First-principles data

- chalcopyrite AgGaTe2, (110) facet: r2SCAN+rVV10 valence band maximum below the vacuum level 5.4 eV